First-principles data

When a surface Ir atom (bonded to 9 Ir, and to Br of the adsorbate; 0.1 Å above the adsorbate-free surface's top heavy atom; one of 5 alike) beside reacted SiBr4 (split into Br2Si (on Ir) and 2 × Br (on Ir)) on clean Ir(111) (θ = 0.98 nm⁻²) is calculated with PBEsol ΔSCF on r²SCAN+rVV10 geometries (remark: its lab check passed, but had no case like this; other products may be lower), the Ir 4f7/2 BE (vs. E$_{F}$, one-point calibration to experiment) is 60.50 eV and the Ir 4f7/2 CLS relative to the substrate component is -0.31 eV.